DFT results

* hcp copper in No. 194, under -1.2% of biaxial strain in the (0001) plane: r²SCAN (remark: doubtful) density of states within about 0.4 eV of the Fermi level 0.299 states/eV per atom
* Fe2CoPd in No. 123: GGA-PBE bulk modulus 173 GPa